{"compound": "Co4WV3Ge4", "space_group": "Pm, #6", "method": "HSE06 hybrid DFT", "calculated bandgap energy [eV]": 0.00}
{"compound": "Zn3La2Ba", "space_group": "P4/mmm, #123", "method": "optPBE-vdW", "remark": "doubtful: it includes the strain energy of another functional's geometry", "formation enthalpy [eV per atom]": -0.32}